First-principles data

DFT (r2SCAN) run on Mg2TiSiN4 in Pmn21, #31, neutral Si vacancy defect (Vac_Si), 32-atom supercell, elemental reference states finished: formation enthalpy = 11.8 eV
r2SCAN+D3(BJ)-ATM run on Sr2Zn3O5 in Immm, #71, neutral Zn vacancy defect (Vac_Zn) (4-fold site), 50-atom supercell, elemental reference states finished: formation enthalpy = 3.4 eV
MACE-MPA-0 (machine-learned potential) run on Y2HfN3 in P-3m1, neutral Y-on-Hf antisite, 24-atom cell, from the pure elements finished: formation enthalpy = 0.1 eV
rev-vdW-DF2 run on CaMg2Rh in Cmcm, #63, neutral Rh antisite on the Mg site (Rh_Mg), 32-atom supercell, elemental reference states (remark: doubtful: it includes the strain energy of another functional's geometry) finished: formation enthalpy = 0.8 eV
DFT (PBEsol) run on Sr2Ir4InGe3 in P-4m2, #115, neutral Ir vacancy defect (Vac_Ir) (site 2 of 3), 30-atom supercell, elemental reference states finished: formation enthalpy = 1.4 eV
DFT (LDA) run on Ca2Pt3Cu in R-3m, neutral Ca vacancy, 24-atom cell, from the pure elements finished: formation enthalpy = 2.6 eV
MACE-MPA-0 (machine-learned potential) run on SrInBi2 in P4/mmm, #123, neutral In self-interstitial (In_i), 32-atom supercell, elemental reference states finished: formation enthalpy = 0.6 eV
DFT (PBEsol) run on Ca2Au3Zn6 in P31m, neutral Au vacancy, 33-atom cell, from the pure elements finished: formation enthalpy = 1.5 eV
DFT (r2SCAN) run on Au14AgAl in P4/mmm, #123, neutral Au vacancy defect (Vac_Au) (site 1 of 5), 32-atom supercell, elemental reference states finished: formation enthalpy = 0.5 eV
DFT (LDA) run on Rh5PtAl6 in Cmmm, #65, neutral Al vacancy defect (Vac_Al) (next to 6 Al, 1 Pt and 7 Rh), 36-atom supercell, elemental reference states (remark: doubtful: it includes the strain energy of another functional's geometry) finished: formation enthalpy = 2.6 eV
SevenNet-0 (machine-learned potential) run on Ga3Al4P6As in R3m, #160, neutral Ga antisite on the Al site (Ga_Al) (site 3 of 4), 56-atom supercell, elemental reference states finished: formation enthalpy = 0.5 eV
BEEF-vdW run on HfTa5C6 in P4/mmm, #123, neutral C vacancy defect (Vac_C) (site 2 of 4), 48-atom supercell, elemental reference states (remark: doubtful: it includes the strain energy of another functional's geometry) finished: formation enthalpy = 0.8 eV
DFT (PBEsol) run on Li2TiN2 in P-3m1, #164, neutral H interstitial defect (H_i), 45-atom supercell, elemental reference states finished: formation enthalpy = 2.1 eV
HSE06+D3(BJ) run on TiMoSe4 in Cm, neutral Mo-on-Ti antisite, 36-atom cell, from the pure elements (remark: doubtful: it includes the strain energy of another functional's geometry) finished: formation enthalpy = 1.0 eV
DFT (PBEsol) run on Ta3NbW4 in Pmmm, #47, neutral Ta vacancy defect (Vac_Ta) (site 2 of 2), 32-atom supercell, elemental reference states finished: formation enthalpy = 5.1 eV
vdW-DF2 run on In5Ga3As8 in P3m1, neutral As vacancy (next to 4 In), 32-atom cell, from the pure elements (remark: doubtful: it includes the strain energy of another functional's geometry) finished: formation enthalpy = 0.7 eV
DFT (PBEsol) run on Sc5Sb4Se in Immm, #71, neutral Se antisite on the Sb site (Se_Sb) (site 2 of 2), 30-atom supercell, elemental reference states finished: formation enthalpy = -1.3 eV
MACE-MPA-0 (machine-learned potential) run on RhCo5Pt2 in I4/mmm, #139, neutral Pt vacancy defect (Vac_Pt), 32-atom supercell, elemental reference states finished: formation enthalpy = 2.3 eV
hybrid DFT (HSE06) run on Hf3Co2Ga4 in P3, neutral Hf-on-Ga antisite (12-fold site), 27-atom cell, from the pure elements (remark: doubtful: it includes the strain energy of another functional's geometry) finished: formation enthalpy = 1.2 eV
DFT (r2SCAN) run on MgHfZr6 in P4/mmm, #123, neutral Zr antisite on the Hf site (Zr_Hf), 32-atom supercell, elemental reference states finished: formation enthalpy = 0.0 eV
DFT (r2SCAN) run on CoAgCu3 in R3m, neutral Cu vacancy (next to 3 Ag and 9 Cu), 35-atom cell, from the pure elements finished: formation enthalpy = 1.0 eV
SCAN+rVV10 run on D03 V3Al, neutral vanadium antisite on the Al site, V-rich limit, 32-atom supercell (remark: doubtful: it includes the strain energy of another functional's geometry) finished: formation enthalpy = -0.6 eV
DFT (r2SCAN) run on TiCoAl4 in Amm2, #38, neutral Ti vacancy defect (Vac_Ti), 36-atom supercell, elemental reference states finished: formation enthalpy = 1.7 eV
vdW-DF-C09 run on CaY6Se8 in Fm-3m, #225, neutral Se vacancy defect (Vac_Se) (6-fold site), 60-atom supercell, elemental reference states (remark: doubtful: it includes the strain energy of another functional's geometry) finished: formation enthalpy = 4.2 eV